First-principles data

Within HISS, a Ge dangling bond (backed by two Si and one Ge) near the interface of SiO2 on relaxed Si0.25Ge0.75(001) (1.4 Å into the Si0.25Ge0.75 from interface 1, total charge 0, reaction: Ge• + NH3 → Ge-NH2 + H) (remark: one path at one site in one model; the bonds that change differ from those named; the released atom ends up bonded, not free; an end point may not be fully relaxed; the path dips below its start; not checked against measurements) is found to have an activation energy of the forward reaction of 1.69 eV.

Within HISS, a near-interface O dangling bond bonded to two Al for a-Al2O3 on 1L-MoS2 (1.2 Å into the amorphous Al2O3 from interface 1, total charge 0, reaction: O-H → bare O + H on a nearby anion) (remark: one path at one site in one model; not checked against measurements) is found to have an activation energy of the forward reaction of 0.17 eV.

an O vacancy near the interface of SiO2 on the (0001) and (000-1) faces of 4H-SiC (5.6 Å into the amorphous SiO2 from interface 2, the C face, (000-1), of 4H-SiC against SiO2, total charge 0, reaction: Si-Si + H2O → Si-OH + H-Si) was studied in RPBE (remark: one path at one site in one model; an end point may not be fully relaxed; not checked against measurements), where its activation energy of the forward reaction equals 2.25 eV, its back-reaction barrier, Eb,rev equals 3.04 eV and its ΔE_rxn equals -0.79 eV.

a normal Si–Si bond in the vicinity of the Si(001)-SiO2 interface (model no. 3) (1.6 Å into the Si from interface 1, total charge 0, reaction: Si-Si + H2S → Si-SH + H-Si) was studied in RPBE (remark: one path at one site in one model; an end point may not be fully relaxed; more than one step, with one saddle converged; not checked against measurements), where its activation energy of the forward reaction equals 2.02 eV.